Computed values

vdW-DF-cx predicts that the (110) facet of TiPdNiAl (F4̄3m) (8.5 Å thick layer) has a calculated band gap of 0.00 eV.